{"compound": "the gas-phase dissociative electron attachment e⁻ + SiMe3F → SiMe2F⁻ + CH3", "method": "r²SCAN-D4//ωB97X-D3(BJ)", "remark": "not checked against measurements", "thermochemical threshold Eth(0 K) [eV]": 2.79}
{"compound": "electron-induced dipolar dissociation of gaseous CaBr2 into Br⁻ and CaBr⁺", "method": "CCSD(T)//ωB97X-D3(BJ)", "remark": "not checked against measurements", "thermochemical threshold Eth(0 K) [eV]": 7.15}
{"compound": "the gas-phase dissociative ionization e⁻ + Al(CF3)Cl2 → Al(CF3)Cl⁺ (rearranged) + Cl + 2 e⁻", "method": "CCSD(T)//ωB97X-D3(BJ)", "remark": "not checked against measurements", "thermochemical threshold Eth(0 K) [eV]": 11.34}
{"compound": "electron-induced dipolar dissociation of gaseous CoF2(OH) into F⁻ and CoF(OH)⁺", "method": "B2GP-PLYP-D3(BJ)//ωB97X-D3(BJ)", "remark": "not checked against measurements", "thermochemical threshold Eth(0 K) [eV]": 9.80}
{"compound": "the gas-phase dissociative ionization e⁻ + AlH2(vinyl) → AlH(vinyl)⁺ + H + 2 e⁻", "method": "PBE0-D3(BJ)//ωB97X-D3(BJ)", "remark": "not checked against measurements", "thermochemical threshold Eth(0 K) [eV]": 10.13}
{"compound": "gas-phase dissociative ionization e⁻ + HCOOMe → OCH3 + HCO⁺ + 2 e⁻", "system": "parent molecule: methyl formate", "method": "r²SCAN-D4//ωB97X-D3(BJ)", "thermochemical threshold Eth(0 K) [eV]": 12.49}
{"compound": "electron-induced dipolar dissociation of gaseous WF5Cl into F⁻ and WF4Cl⁺", "method": "ωB97M-V//ωB97X-D3(BJ)", "remark": "not checked against measurements", "thermochemical threshold Eth(0 K) [eV]": 10.19}
{"compound": "electron-induced dipolar dissociation of gaseous NiCl2(OH2) into Cl⁻ and NiCl(OH2)⁺", "method": "r²SCAN-D4//ωB97X-D3(BJ)", "remark": "not checked against measurements; an electronic state is unsure", "thermochemical threshold Eth(0 K) [eV]": 7.87}
{"compound": "dissociative electron capture by gaseous IrClBr3 to give IrClBr2 + Br⁻", "method": "CCSD(T)//ωB97X-D3(BJ)", "remark": "not checked against measurements; a ground state's spin is unsure", "thermochemical threshold Eth(0 K) [eV]": -1.54}
{"compound": "the gas-phase ion-pair formation e⁻ + SiH2(OH)2 → SiH(OH)2⁺ + H⁻ + e⁻", "method": "B2GP-PLYP-D3(BJ)//ωB97X-D3(BJ)", "remark": "not checked against measurements", "thermochemical threshold Eth(0 K) [eV]": 10.23}
{"compound": "gas-phase dissociative ionization e⁻ + HfMeF3 → HfMeF2 + F⁺ + 2 e⁻", "method": "r²SCAN-D4//ωB97X-D3(BJ)", "remark": "not checked against measurements", "thermochemical threshold Eth(0 K) [eV]": 24.62}
{"compound": "the gas-phase dissociative electron attachment e⁻ + TiFCl → TiCl + F⁻", "method": "B2GP-PLYP-D3(BJ)//ωB97X-D3(BJ)", "remark": "not checked against measurements", "thermochemical threshold Eth(0 K) [eV]": 3.07}